First-principles data

VMnIrAl (space group F-43m) by r2SCAN => 3d-projected local density of states at the Fermi level per eV per vanadium atom 0.18, 3d-projected local density of states at the Fermi level per eV per manganese atom 0.17, 5d-projected local density of states at the Fermi level per eV per iridium atom 0.053, 3p-projected local density of states at the Fermi level per eV per aluminum atom 0.010